formula; space group; system; functional; result
monoclinic LaSi4Y3; Cm; Cm ordering, 44% unlike pairs; PBEsol; "DOS near E_F (about ±0.4 eV) 0.606 states/eV per atom; energy per atom referenced to the Amm2-ordered phase with 39% unlike pairs -7.317 meV atom⁻¹"
monoclinic AsCo3P2Sc6; C2; at a pressure of 2.5 GPa; HSE06; DOS near E_F (about ±0.4 eV) 0.383 states/eV per atom
orthorhombic GePt2SiTa2; Pmc21; -; PBEsol; DOS near E_F (about ±0.4 eV) 0.529 states/eV per atom
monoclinic Cu3PtRuTa; Cm; Cm ordering, 42% unlike pairs; HSE06; DOS near E_F (about ±0.4 eV) 0.501 states/eV per atom